Calculated properties

compound & symmetry & functional & largest lasting magnetic moment of any d shell in the paramagnetic regime [μ_B] & highest instantaneous on-site magnetic moment of the d electrons [μ_B] \\
\hline
Co$_3$FeMo & No. 1 & PBEsol+DMFT & 1.761 & 2.369 \\